Computed values

- zinc-blende Ge0.5Si0.5, Cu incorporated on the Si sublattice (Cu(Si)): r2SCAN with HSE06 band edges (remark: may be too deep; less sure for a partly filled d or f shell; a charge may not be stable; this method missed its lab check) transition level above valence band (-1/-2) 1.02 eV, transition level below conduction band (-1/-2) 0.07 eV
- hexagonal La2O3, Ag incorporated on the La sublattice (Ag(La)): hybrid DFT (HSE06) (remark: less sure for a partly filled d or f shell; r2SCAN misplaces the host's 4f levels; the host's gap may be too narrow) transition level above valence band (+2/0) 1.30 eV, transition level below conduction band (+2/0) 3.97 eV, transition level above valence band (0/-2) 1.60 eV, transition level below conduction band (0/-2) 3.67 eV, transition level above valence band (-2/-4) 4.96 eV, transition level below conduction band (-2/-4) 0.32 eV
- wurtzite AlN, interstitial P atom (P(i)): G0W0@r2SCAN + r2SCAN relaxation energies (remark: a lower state may be missing; the host's gap may be too narrow; not converged with the cell's size; not checked against measurements) transition level above valence band (+1/0) 2.90 eV, transition level above valence band (0/-1) 3.79 eV
- alpha-GeTe, Ta incorporated on the Ge sublattice (Ta(Ge)): hybrid DFT (HSE06) (remark: spin-orbit coupling matters here, and is left out; less sure for a partly filled d or f shell; this method missed its lab check) transition level above valence band (+1/0) 0.29 eV, transition level below conduction band (+1/0) 0.44 eV